DFT results

Ba6Br3HPd2 [C2/m, #12] by r2SCAN+rVV10 => ħω_p (intraband, unscreened) 2.41 eV, smallest principal Drude plasma energy ħω_p 1.48 eV, lowest-energy plasmon 17.12 eV, fraction of incident sunlight absorbed by an opaque specimen 65 %, daylight transmission at 10 nm thickness 67 %, width of the energy range where the principal components of Re ε differ in sign 0.00 eV
CaCoO10Si4 [Ccce, #68] by r2SCAN+U => m_e* along c 2.2 m₀, electron m* (∥ a) 2.6 m₀, electron effective mass m_e* along the b direction 4.3 m₀